[MACE-MPA-0+D3(BJ) (machine-learned potential)] GaInO4Zn(11-20) surface (R3m), 6.7 Å slab: surface formation energy = 1.27 J/m²
[PBE+D3] GeO4Sn(110) surface (I4_1md), 7.0 Å slab (remark: doubtful: it includes the strain energy of another functional's geometry): surface formation energy = 1.05 J/m²
[PBEsol] CoFe2(010) surface (Fmmm), 6.0 Å slab: surface formation energy = 2.71 J/m²
[PET-OMAD-S (machine-learned potential)] B2NbTa(010) surface (Amm2), 4.9 Å slab: surface formation energy = 3.88 J/m²
[r²SCAN] AlNbRu2(110) surface (Fm-3m), 4.3 Å slab (remark: doubtful: it includes the strain energy of another functional's geometry): surface formation energy = 2.62 J/m²
[PBEsol] D019 Co3W(0001) surface, 8.1 Å slab: surface formation energy = 3.15 J/m²
[PET-OMat-S (machine-learned potential)] In2NP(11-20) surface (P3m1), 3.8 Å slab: surface formation energy = 0.37 J/m²
[PET-OMAD-S (machine-learned potential)] As2Ga3P(100) surface (I-4m2), 8.0 Å slab: surface formation energy = 0.70 J/m²
[CHGNet 0.3.0 (machine-learned potential)] stishovite (SiO2) (P42/mnm), (001) surface, 5.4 Å film: surface formation energy = 0.32 J/m²; vs lab value: SiO2 (amorphous, fused silica): mean surface energy = 0.3 J/m² (approximate, solid-vapour)
[WC] CoFe2Mn2(100) surface (C2/m), 11.5 Å slab (remark: doubtful: it includes the strain energy of another functional's geometry): surface formation energy = 3.34 J/m²
[LDA] Bi2In2Ni3(001) surface (C2/m), 10.2 Å slab: surface formation energy = 0.96 J/m²
[r²SCAN] LaYO3 (R32), (10-10) surface, 6.9 Å film: surface formation energy = 0.98 J/m²
[MACE-MPA-0 (machine-learned potential)] FeNiSnZn(110) surface (P4mm), 6.4 Å slab: surface formation energy = 0.73 J/m²
[PET-OMat-S (machine-learned potential)] InGaNSb (P3m1), (11-20) surface, 7.8 Å film: surface formation energy = 0.12 J/m²
[PBEsol] C2HfNb(11-20) surface (P-6m2), 6.4 Å slab: surface formation energy = 3.66 J/m²
[PBE] Ni2SiGe (Pmc21), (010) surface, 17.3 Å film: surface formation energy = 1.92 J/m²
[LDA] CdS2Zn(11-20) surface (R3m), 7.9 Å slab (remark: doubtful: it includes the strain energy of another functional's geometry): surface formation energy = 0.60 J/m²
[PBEsol] Al2Si2Y(11-20) surface (P-3m1), 6.3 Å slab: surface formation energy = 1.20 J/m²
[SevenNet-0 (machine-learned potential)] Pb3SeSnTe3(110) surface (P4/mmm), 9.7 Å slab: surface formation energy = 0.15 J/m²
[LDA] AgLi2Sn(110) surface (Fm-3m), 4.5 Å slab: surface formation energy = 0.64 J/m²
[PET-MAD-S 1.6 (machine-learned potential)] InN2Sc(110) surface (P4/mmm), 6.8 Å slab: surface formation energy = 1.14 J/m²
[vdW-DF-C09] AgCa(100) surface (Cmcm), 8.2 Å slab: surface formation energy = 1.05 J/m²
[optB88-vdW] CoNiCu (Imm2), (100) surface, 6.2 Å film (remark: doubtful: it includes the strain energy of another functional's geometry): surface formation energy = 2.62 J/m²
[PET-MAD-S 1.6 (machine-learned potential)] B2 AlNi(110) surface, 12.3 Å slab: surface formation energy = 1.63 J/m²